Computed values

Compound  Symmetry  Method  Result
Ba7SrZn4S12  Pm  PBE  average bond length from Sr to its 7 closest atoms 3.136 Å; average bond length from Ba to its 7 closest atoms 3.234 Å
BaSrTe2O6  Pm  PBEsol  average bond length from Sr to its 7 closest atoms 2.678 Å